Relaxed structures from a DFT study of these cases:
- the sublimation Al2(C7H16NO)2(tBu)4(s) → Al2(C7H16NO)2(tBu)4(g) (C7H16NO has SMILES CC(C)(C)NCCC[O-]); molecular crystal, hypothetical packing copied from the Ga analogue, an ordered model of a disordered crystal
- the sublimation 1/2 Al2(C7H16NO)2(tBu)4(s) → AlC15H34NO(g) (C7H16NO has SMILES CC(C)(C)NCCC[O-]); molecular crystal, hypothetical packing copied from the Ga analogue, an ordered model of a disordered crystal
- solid Al2(C7H16NO)2(tBu)4 (C7H16NO has SMILES CC(C)(C)NCCC[O-]); molecular crystal, hypothetical packing copied from the Ga analogue, an ordered model of a disordered crystal
- gaseous Al2(C7H16NO)2(tBu)4 (C7H16NO has SMILES CC(C)(C)NCCC[O-]); hypothetical packing copied from the Ga analogue, an ordered model of a disordered crystal
- gaseous AlC15H34NO, the monomer of Al2(C7H16NO)2(tBu)4 (C7H16NO has SMILES CC(C)(C)NCCC[O-]); hypothetical packing copied from the Ga analogue, an ordered model of a disordered crystal

They can include metastable forms, forms that only their symmetry keeps from distorting, and reference structures, such as a clean host or a free molecule. Many lattices were held, and may come from another functional.

The crystal (AlC15H34NO), relaxed in rev-vdW-DF2 with the lattice free:
{"group": "C2/c", "cell": {"a": 24.192, "b": 11.054, "c": 26.884, "beta": 108.01}, "sites": [["Al", "8f", 0.1054, 0.3844, 0.4052], ["Al", "8f", 0.1136, 0.3563, 0.8963], ["C", "8f", 0.004, 0.4704, 0.6188], ["C", "8f", 0.0336, 0.4107, 0.1398], ["C", "8f", 0.0471, 0.1876, 0.8201], ["C", "8f", 0.0565, 0.1707, 0.3364], ["C", "8f", 0.0629, 0.0373, 0.0984], ["C", "8f", 0.0662, 0.2368, 0.9706], ["C", "8f", 0.0752, 0.3978, 0.5037], ["C", "8f", 0.0856, 0.1899, 0.4741], ["C", "8f", 0.0884, 0.3559, 0.7813], ["C", "8f", 0.0959, 0.0456, 0.1959], ["C", "8f", 0.0968, 0.4043, 0.1402], ["C", "8f", 0.1008, 0.2693, 0.828], ["C", "8f", 0.1018, 0.3283, 0.2964], ["C", "8f", 0.1039, 0.1485, 0.6506], ["C", "8f", 0.1056, 0.2652, 0.3482], ["C", "8f", 0.108, 0.0098, 0.6481], ["C", "8f", 0.1096, 0.3192, 0.4765], ["C", "8f", 0.1252, 0.2517, 0.9604], ["C", "8f", 0.1474, 0.1246, 0.9531], ["C", "8f", 0.152, 0.1885, 0.827], ["C", "8f", 0.1639, 0.1962, 0.3664], ["C", "8f", 0.1689, 0.3056, 0.0098], ["C", "8f", 0.1738, 0.3156, 0.5106], ["C", "8f", 0.191, 0.0163, 0.6107], ["C", "8f", 0.1952, 0.4897, 0.1857], ["C", "8f", 0.2109, 0.4785, 0.135], ["C", "8f", 0.2193, 0.3804, 0.2214], ["C", "8f", 0.2215, 0.3934, 0.7138], ["C", "8f", 0.2234, 0.4912, 0.4241], ["C", "8f", 0.2481, 0.466, 0.8814], ["H", "8f", 0.007, 0.2408, 0.8142], ["H", "8f", 0.0098, 0.3357, 0.1149], ["H", "8f", 0.0103, 0.4488, 0.5808], ["H", "8f", 0.0132, 0.2118, 0.3199], ["H", "8f", 0.0187, 0.0148, 0.0989], ["H", "8f", 0.0223, 0.3954, 0.6459], ["H", "8f", 0.028, 0.3946, 0.483], ["H", "8f", 0.0309, 0.3947, 0.1796], ["H", "8f", 0.0324, 0.1978, 0.9367], ["H", "8f", 0.0392, 0.1843, 0.4512], ["H", "8f", 0.0402, 0.1308, 0.7847], ["H", "8f", 0.0493, 0.3233, 0.9803], ["H", "8f", 0.0509, 0.4155, 0.7782], ["H", "8f", 0.0514, 0.1252, 0.8531], ["H", "8f", 0.0532, 0.017, 0.1983], ["H", "8f", 0.0562, 0.1182, 0.3711], ["H", "8f", 0.0599, 0.3754, 0.2797], ["H", "8f", 0.06, 0.1757, 0.6504], ["H", "8f", 0.0619, 0.1051, 0.3069], ["H", "8f", 0.0665, 0.1364, 0.0957], ["H", "8f", 0.0683, 0.0032, 0.5627], ["H", "8f", 0.0706, 0.1748, 0.0041], ["H", "8f", 0.079, 0.3043, 0.7441], ["H", "8f", 0.0815, 0.3644, 0.5441], ["H", "8f", 0.0884, 0.4937, 0.5069], ["H", "8f", 0.0894, 0.1576, 0.5141], ["H", "8f", 0.0966, 0.1451, 0.1939], ["H", "8f", 0.0981, 0.4151, 0.0996], ["H", "8f", 0.106, 0.2611, 0.2671], ["H", "8f", 0.1094, 0.1251, 0.4572], ["H", "8f", 0.1123, 0.1932, 0.6171], ["H", "8f", 0.1136, 0.312, 0.1528], ["H", "8f", 0.1174, 0.075, 0.9201], ["H", "8f", 0.1209, 0.4935, 0.7067], ["H", "8f", 0.1263, 0.414, 0.784], ["H", "8f", 0.1291, 0.0171, 0.2324], ["H", "8f", 0.1352, 0.1842, 0.6867], ["H", "8f", 0.1367, 0.3955, 0.301], ["H", "8f", 0.1415, 0.1405, 0.7889], ["H", "8f", 0.152, 0.0694, 0.9887], ["H", "8f", 0.1578, 0.3981, 0.0185], ["H", "8f", 0.1619, 0.1186, 0.8577], ["H", "8f", 0.1623, 0.0085, 0.0713], ["H", "8f", 0.1651, 0.127, 0.3368], ["H", "8f", 0.1707, 0.1479, 0.4038], ["H", "8f", 0.1708, 0.2492, 0.0445], ["H", "8f", 0.1775, 0.2802, 0.5502], ["H", "8f", 0.1891, 0.45, 0.6073], ["H", "8f", 0.1903, 0.1266, 0.9467], ["H", "8f", 0.1922, 0.2404, 0.8313], ["H", "8f", 0.1936, 0.117, 0.6114], ["H", "8f", 0.1947, 0.4056, 0.5161], ["H", "8f", 0.1948, 0.0168, 0.1862], ["H", "8f", 0.1983, 0.3899, 0.1162], ["H", "8f", 0.1999, 0.2551, 0.4939], ["H", "8f", 0.2014, 0.2942, 0.2026], ["H", "8f", 0.2018, 0.2558, 0.3708], ["H", "8f", 0.2074, 0.315, 0.6877], ["H", "8f", 0.2078, 0.3779, 0.7489], ["H", "8f", 0.2087, 0.3878, 0.2584], ["H", "8f", 0.2133, 0.3086, 0.0067], ["H", "8f", 0.2189, 0.4965, 0.8431], ["H", "8f", 0.2306, 0.103, 0.2737], ["H", "8f", 0.233, 0.125, 0.7689], ["H", "8f", 0.2331, 0.3943, 0.4323], ["H", "8f", 0.2419, 0.0117, 0.8569], ["H", "8f", 0.2434, 0.4592, 0.9609], ["H", "8f", 0.2495, 0.3662, 0.8804], ["N", "8f", 0.1311, 0.499, 0.6725], ["N", "8f", 0.1666, 0.0336, 0.1496], ["O", "8f", 0.0577, 0.4785, 0.8882], ["O", "8f", 0.161, 0.4939, 0.9093]]}

A free molecule (2 Al, 30 C, 68 H, 2 N and 2 O atoms), relaxed in rev-vdW-DF2:
104
pbc="F F F"
H 0.412 3.988 -3.894
H -4.155 -2.227 2.321
H 1.532 6.345 -3.73
H 3.153 5.651 -3.454
H 2.851 6.653 -4.888
H 4.005 3.771 -4.966
H 3.66 4.729 -6.418
H 2.939 3.103 -6.235
H 0.072 5.479 -5.646
H 1.404 5.799 -6.783
H 0.677 4.166 -6.693
H -2.604 -5.403 2.317
H -3.687 -6.211 3.489
H -2.448 -5.081 4.066
H -4.264 -3.7 5.26
H -5.505 -4.839 4.695
H -5.67 -3.101 4.337
H -5.905 -3.663 1.853
H -5.714 -5.395 2.218
H -4.63 -4.606 1.033
H -3.264 -0.937 -1.94
H -2.223 0.424 -1.463
H -2.612 -0.853 -0.286
H -1.781 -3.27 -0.708
H -0.716 -3.622 -2.091
H -2.41 -3.16 -2.364
H -1.802 -1.395 -3.906
H -0.746 -0.041 -3.458
H -0.052 -1.658 -3.735
H 0.82 -4.148 -0.286
H 1.753 -3.403 1.037
H 2.578 -4.399 -0.183
H 3.398 -1.447 0.544
H 3.705 -0.983 -1.145
H 4.185 -2.59 -0.565
H 2.393 -2.021 -3.056
H 1.276 -3.37 -2.753
H 3.018 -3.581 -2.472
H 1.01 1.187 4.613
H 1.76 2.601 3.835
H 2.768 1.434 4.719
H 3.247 -0.829 3.858
H 2.494 -1.45 2.37
H 1.498 -1.138 3.809
H 4.265 1.132 2.799
H 3.671 0.659 1.19
H 3.326 2.287 1.827
H -2.434 3.25 0.637
H -2.518 1.476 0.754
H -1.451 2.235 -0.445
H -0.602 2.634 3.814
H -2.003 1.684 3.266
H -1.973 3.443 3.024
H 0.562 3.629 0.315
H 0.992 3.737 2.043
H -0.476 4.534 1.434
H 2.347 3.9 -2.313
H 2.966 2.622 -3.383
H -1.925 -3.007 4.076
H -3.113 -1.748 4.459
H 2.795 0.916 -1.453
H 2.28 2.285 -0.446
H -0.005 -2.47 2.473
H -1.32 -2.56 1.267
H 0.884 1.287 -3.005
H 0.247 2.563 -1.945
H -1.156 -0.61 3.631
H -2.369 -0.514 2.334
N 1.32 3.62 -4.196
N -3.467 -2.905 2.665
O 1.069 0.611 -0.336
O -0.075 -0.909 1.1
C 2.406 5.893 -4.226
C 3.222 4.022 -5.698
C 0.977 5.046 -6.105
C -3.166 -5.27 3.254
C -4.947 -3.929 4.427
C -5.165 -4.47 1.985
C -2.369 -0.66 -1.345
C -1.519 -2.958 -1.734
C -0.911 -1.12 -3.304
C 1.773 -3.649 -0.039
C 3.393 -1.816 -0.492
C 2.177 -2.863 -2.376
C 1.892 1.527 4.044
C 2.347 -0.758 3.214
C 3.406 1.22 2.101
C -1.83 2.32 0.586
C -1.343 2.529 3.008
C 0.149 3.622 1.339
C 2.039 3.108 -3.035
C -2.58 -2.244 3.621
C 1.913 1.487 -1.113
C -0.758 -1.878 1.922
C 1.178 2.083 -2.3
C -1.717 -1.211 2.892
C 1.991 4.645 -5.028
C -4.179 -4.126 3.106
C -1.149 -1.462 -1.823
C 2.038 -2.405 -0.912
C 2.12 0.698 2.769
C -0.7 2.363 1.622
Al 0.481 -1.14 -0.674
Al 0.573 0.803 1.47

A free molecule (2 Al, 30 C, 68 H, 2 N and 2 O atoms), relaxed in rev-vdW-DF2:
104
pbc="F F F"
H 0.859 1.89 -4.313
H -4.171 -2.128 2.225
H 1.446 3.507 -6.38
H 2.561 4.508 -5.412
H 3.179 3.577 -6.793
H 4.278 3.365 -3.856
H 4.894 2.446 -5.242
H 4.331 1.582 -3.782
H 1.599 0.953 -6.278
H 3.332 1.047 -6.679
H 2.803 0.18 -5.208
H -2.462 -5.2 1.856
H -3.508 -6.194 2.913
H -2.328 -5.084 3.632
H -4.207 -3.933 4.966
H -5.387 -5.063 4.269
H -5.641 -3.306 4.11
H -5.846 -3.582 1.576
H -5.575 -5.334 1.741
H -4.527 -4.365 0.661
H -3.484 -0.211 -1.798
H -2.446 1.106 -1.203
H -2.779 -0.299 -0.164
H -1.924 -2.635 -0.855
H -0.894 -2.824 -2.297
H -2.605 -2.375 -2.473
H -2.084 -0.456 -3.844
H -1.045 0.874 -3.294
H -0.321 -0.687 -3.755
H 0.766 -3.504 -0.648
H 1.733 -2.882 0.713
H 2.535 -3.691 -0.652
H 3.285 -0.812 0.38
H 3.484 -0.138 -1.254
H 4.055 -1.781 -0.895
H 2.105 -0.994 -3.205
H 1.074 -2.434 -3.019
H 2.837 -2.58 -2.849
H 0.974 1.166 4.836
H 1.638 2.703 4.235
H 2.724 1.472 4.915
H 3.268 -0.624 3.733
H 2.467 -1.081 2.211
H 1.532 -1.003 3.721
H 3.119 2.732 2.132
H 4.152 1.513 2.913
H 3.51 1.217 1.28
H -2.62 3.68 1.238
H -2.678 1.906 1.101
H -1.627 2.846 0.018
H -0.761 2.618 4.288
H -2.164 1.762 3.606
H -2.137 3.537 3.639
H 0.412 4.119 0.981
H 0.782 4.02 2.721
H -0.679 4.866 2.165
H 0.926 4.22 -3.652
H 2.456 3.869 -2.83
H -1.894 -3.002 3.872
H -3.139 -1.858 4.405
H 2.306 1.598 -1.561
H 2.185 2.812 -0.257
H 0.001 -2.165 2.349
H -1.326 -2.221 1.155
H -0.159 2.416 -2.155
H 0.333 3.905 -1.338
H -1.25 -0.529 3.713
H -2.473 -0.348 2.436
N 1.746 2.239 -3.936
N -3.45 -2.809 2.486
O 0.84 1.236 -0.145
O -0.194 -0.484 1.14
C 2.463 3.557 -5.957
C 4.139 2.443 -4.441
C 2.61 1.054 -5.848
C -3.033 -5.208 2.797
C -4.877 -4.1 4.108
C -5.069 -4.364 1.619
C -2.573 0.013 -1.203
C -1.699 -2.217 -1.852
C -1.179 -0.221 -3.246
C 1.711 -2.998 -0.384
C 3.239 -1.056 -0.692
C 1.969 -1.925 -2.627
C 1.819 1.618 4.29
C 2.334 -0.511 3.144
C 3.26 1.644 2.264
C -2.003 2.776 1.052
C -1.506 2.637 3.479
C -0.035 3.981 1.981
C 1.488 3.424 -3.12
C -2.589 -2.224 3.513
C 1.601 2.173 -0.94
C -0.797 -1.571 1.868
C 0.72 3.014 -1.859
C -1.783 -1.07 2.91
C 2.728 2.349 -5.038
C -4.101 -4.106 2.778
C -1.358 -0.712 -1.799
C 1.887 -1.651 -1.115
C 2.028 0.979 2.907
C -0.869 2.685 2.081
Al 0.302 -0.482 -0.667
Al 0.43 1.195 1.686

A free molecule (1 Al, 15 C, 34 H, 1 N and 1 O atoms), relaxed in rev-vdW-DF2:
52
pbc="F F F"
H 2.137 2.597 1.683
H 2.007 3.828 3.989
H 1.335 2.396 4.814
H 2.903 3.057 5.323
H 2.423 0.104 4.473
H 4.009 0.753 4.934
H 3.804 -0.061 3.354
H 4.075 3.598 2.497
H 4.945 2.828 3.847
H 4.824 1.994 2.268
H -4.309 1.25 -3.624
H -3.653 1.484 -1.98
H -4.66 0.063 -2.345
H -3.748 -1.814 -3.856
H -2.128 -1.673 -4.58
H -3.437 -0.595 -5.113
H -2.048 1.437 -4.659
H -1.316 1.724 -3.061
H -0.683 0.433 -4.12
H -2.172 -3.606 -2.846
H -2.537 -3.831 -1.117
H -1.168 -4.691 -1.858
H -0.915 -2.921 0.675
H 0.572 -2.07 0.187
H 0.401 -3.814 -0.123
H 1.113 -1.747 -2.319
H -0.01 -2.356 -3.562
H 0.912 -3.497 -2.558
H -1.118 -0.612 1.561
H -1.834 1.014 1.67
H 0.194 1.74 2.998
H 0.962 0.149 2.813
H 0.861 0.356 0.336
H 0.137 1.971 0.475
O -1.763 0.245 -0.229
N 2.204 1.716 2.202
Al -1.729 -0.828 -1.56
C 2.264 2.859 4.448
C 3.323 0.605 4.086
C 4.288 2.632 2.986
C -3.876 0.726 -2.747
C -2.998 -1.096 -4.227
C -1.605 0.934 -3.775
C -1.718 -3.728 -1.85
C -0.148 -2.849 -0.113
C 0.368 -2.53 -2.541
C -1.178 0.371 1.054
C 0.868 1.143 2.343
C 0.215 0.987 0.973
C 2.989 1.953 3.434
C -2.62 -0.054 -3.165
C -0.761 -2.576 -1.494

A free molecule (1 Al, 15 C, 34 H, 1 N and 1 O atoms), relaxed in rev-vdW-DF2:
52
pbc="F F F"
H 2.901 0.762 -1.057
H 3.075 2.426 2.1
H 1.928 3.744 1.721
H 1.315 2.117 2.069
H 4.294 3.052 -0.048
H 3.065 4.284 -0.47
H 3.445 2.976 -1.616
H 0.963 2.398 -1.685
H 0.084 2.003 -0.182
H 0.6 3.669 -0.491
H -0.687 -0.63 -3.91
H 0.327 -1.646 -2.85
H 0.245 0.116 -2.591
H -1.924 1.187 -1.691
H -3.35 0.172 -1.362
H -2.81 0.431 -3.037
H -2.692 -2.048 -3.46
H -1.743 -3.12 -2.4
H -3.254 -2.378 -1.805
H -1.031 1.15 1.856
H -2.583 0.866 2.674
H -2.539 1.09 0.909
H -0.1 -0.969 2.955
H -0.942 -2.526 2.768
H -1.668 -1.23 3.753
H -3.805 -1.301 2.461
H -3.183 -2.631 1.458
H -3.83 -1.159 0.688
H 2.066 -3.604 0.33
H 1.447 -2.616 1.676
H 0.809 -0.059 0.093
H 1.808 -0.011 1.565
H 3.449 -1.585 0.585
H 2.593 -1.559 -0.975
O 0.307 -2.623 -0.072
N 2.697 0.945 -0.069
Al -0.906 -1.396 -0.094
C 2.133 2.672 1.585
C 3.327 3.218 -0.546
C 0.895 2.614 -0.606
C -0.347 -0.774 -2.864
C -2.454 0.269 -1.999
C -2.351 -2.2 -2.414
C -2.002 0.635 1.758
C -1.092 -1.435 2.828
C -3.233 -1.531 1.538
C 1.565 -2.65 0.572
C 1.883 -0.119 0.469
C 2.454 -1.489 0.119
C 2.242 2.345 0.091
C -1.554 -0.971 -1.932
C -1.835 -0.884 1.603

A free molecule (1 Al, 15 C, 34 H, 1 N and 1 O atoms), relaxed in rev-vdW-DF2:
52
pbc="F F F"
H 0.767 1.558 -0.943
H -2.765 2.432 -0.495
H -3.322 1.326 -1.766
H -2.745 0.668 -0.218
H -1.005 3.51 -2.029
H -1.661 2.516 -3.342
H 0.08 2.457 -2.983
H -0.039 -0.042 -2.8
H -1.202 -0.822 -1.693
H -1.78 0.013 -3.152
H -2.524 -1.148 2.985
H -2.413 0.242 1.884
H -1.143 -0.031 3.105
H 0.459 -2.041 2.916
H 0.232 -3.221 1.599
H -1.008 -3.055 2.864
H -1.518 -2.817 -0.228
H -2.701 -2.797 1.1
H -2.673 -1.472 -0.077
H 3.296 -1.125 1.073
H 3.738 -2.359 -0.145
H 2.45 -2.688 1.037
H 3.021 0.539 -0.858
H 2.005 0.127 -2.275
H 3.498 -0.773 -1.958
H 2.237 -2.96 -1.99
H 0.684 -2.147 -2.274
H 0.868 -3.251 -0.894
H 2.224 2.014 2.863
H 0.48 1.76 3.114
H -1.111 2.193 1.219
H -0.657 3.388 -0.017
H 0.831 3.788 1.786
H 1.811 2.911 0.593
O 1.411 0.477 1.767
N -0.127 1.366 -0.463
Al 0.482 -0.387 0.555
C -2.579 1.456 -0.965
C -0.922 2.533 -2.527
C -1.035 0.048 -2.343
C -1.814 -0.536 2.39
C -0.288 -2.487 2.237
C -2.025 -2.156 0.495
C 2.889 -1.899 0.404
C 2.625 -0.298 -1.463
C 1.379 -2.471 -1.483
C 1.284 1.744 2.342
C -0.314 2.488 0.519
C 0.961 2.808 1.295
C -1.176 1.359 -1.57
C -1.032 -1.421 1.404
C 1.867 -1.317 -0.596
